Computed values

We ran HSE06 on r2SCAN geometries on an In atom (bonded to 6 O; 3.64 Å from the defect) at an O vacancy (charge 0; the missing O was bonded to 1 In, 1 Ga and 1 Zn; nearest metals Ga at 1.7 Å, Zn at 1.8 Å, In at 2.4 Å, Zn at 3.2 Å and In at 3.4 Å) in amorphous InGaZnO4 (a-InGaZnO4) (remark: such values missed their lab check, which had only other elements; a learned potential made the glass) and found that its quadrupole coupling C_Q of ¹¹⁵In is -127 MHz.